Crystal & Symmetry & Case & Theory & Density of states within about 0.2 eV of the Fermi level [states/eV per atom] \\
\hline
Mo$_5$Cr & C2/m & +1% uniaxial strain parallel to [010] & SCAN & 0.569 \\